When B1 AgCl (+2.4% biaxial strain in the (111) plane, other dimensions held) is calculated with MACE-MPA-0 (machine-learned potential), the softest optical mode frequency at q = 0 (negative if unstable) is 60.92 cm-1. When a sheet of PtSe2 is calculated with CHGNet 0.3.0 (machine-learned potential), the softest optical mode frequency at q = 0 (negative if unstable) is 99.62 cm-1. We ran PET-OMat-S (machine-learned potential) on Au₂PtMn₃Sb₃ in P3m1, trigonal and found that its softest optical mode frequency at q = 0 (negative if unstable) is 24.84 cm-1. We ran GGA-PBEsol on TiSi in Cmmm (-2.4% uniaxial strain along [001]) and found that its softest optical mode frequency at q = 0 (negative if unstable) is 150.0 cm-1. We ran PET-OMat-S+D3(BJ) (machine-learned potential) on Te-I and found that its softest optical mode frequency at q = 0 (negative if unstable) is 81.29 cm-1. When AlW7 in P2/m is calculated with PET-MAD-S 1.6 (machine-learned potential), the softest optical mode frequency at q = 0 (negative if unstable) is 81.44 cm-1. When ordered Sn₀.₁₂₅Si₀.₈₇₅ in P4̄3m, cubic (+1% biaxial strain in the (001) plane, other dimensions held) is calculated with GFN1-xTB (tight binding), the softest optical mode frequency at q = 0 (negative if unstable) is 76.92 cm-1. When LiOH in R3m, rhombohedral (-4.5% uniaxial strain along [0001], other dimensions held) is calculated with GGA-PBEsol, the softest optical mode frequency at q = 0 (negative if unstable) is 382.3 cm-1 and the mean high-frequency relative permittivity is 2.670. We ran r²SCAN on ZrSe₂ in P4₂/nmc, tetragonal and found that its softest optical mode frequency at q = 0 (negative if unstable) is -48.37 cm-1. When a free-standing 2D crystal of PbCl₂ is calculated with WC, the softest optical mode frequency at q = 0 (negative if unstable) is 87.71 cm-1. We ran GGA-PBEsol on KH₂PO₃S in Cm, monoclinic (+1% biaxial strain in the (010) plane, other dimensions held) and found that its softest optical mode frequency at q = 0 (negative if unstable) is 77.16 cm-1, its mean high-frequency relative permittivity is 2.763 and its orientationally averaged refractive index in the long-wavelength limit is 1.662. We ran MACE-MPA-0 (machine-learned potential) on ZnCdEuP₂ in P3m1, trigonal and found that its softest optical mode frequency at q = 0 (negative if unstable) is 78.19 cm-1. When hexagonal CsMgCl3 in P63/mmc (-4.5% biaxial strain in the (0001) plane) is calculated with PET-OMAD-S (machine-learned potential), the softest optical mode frequency at q = 0 (negative if unstable) is 35.01 cm-1. When Al2PSb in R3m (-0.8% biaxial strain in the (0001) plane) is calculated with GGA-PBEsol, the softest optical mode frequency at q = 0 (negative if unstable) is 68.32 cm-1. When Sn₃TiO₈ in Immm, orthorhombic is calculated with r²SCAN, the softest optical mode frequency at q = 0 (negative if unstable) is 104.6 cm-1. When unstrained BAsO4 (tetragonal, I-4) is measured, the refractive index is 1.68 (at 589 nm). We ran GGA-PBEsol on cristobalite-type BAsO4 in I-4 (+3% biaxial strain in the (110) plane, other dimensions held) and found that its softest optical mode frequency at q = 0 (negative if unstable) is 183.1 cm-1, its mean high-frequency relative permittivity is 3.023 and its orientationally averaged refractive index in the long-wavelength limit is 1.739. When a free-standing 2D crystal of TaS₂ (+1.6% biaxial strain in its plane) is calculated with BLYP, the softest optical mode frequency at q = 0 (negative if unstable) is 149.7 cm-1. We ran PET-OMat-S (machine-learned potential) on Al₂V₃N in P4₁32, cubic and found that its softest optical mode frequency at q = 0 (negative if unstable) is 154.4 cm-1. We ran SevenNet-0 (machine-learned potential) on ScNaF₄ in R3̄m, rhombohedral and found that its softest optical mode frequency at q = 0 (negative if unstable) is 121.8 cm-1. We ran Stillinger-Weber (force field) on ZnHgSSe in R3m, rhombohedral and found that its softest optical mode frequency at q = 0 (negative if unstable) is 74.97 cm-1. We ran GGA-PBEsol on CaSnPbCl6 in P312 and found that its softest optical mode frequency at q = 0 (negative if unstable) is 12.62 cm-1. When zinc-blende GaSb in F4̄3m, cubic (+1.5% biaxial strain in the (001) plane) is calculated with MACE-MPA-0 (machine-learned potential), the softest optical mode frequency at q = 0 (negative if unstable) is 195.0 cm-1. When Zn3Bi2 in Pn-3m is calculated with PET-OMAD-S (machine-learned potential), the softest optical mode frequency at q = 0 (negative if unstable) is -43.16 cm-1. We ran GFN1-xTB (tight binding) on SnGeSi6 in R3m and found that its softest optical mode frequency at q = 0 (negative if unstable) is 59.45 cm-1.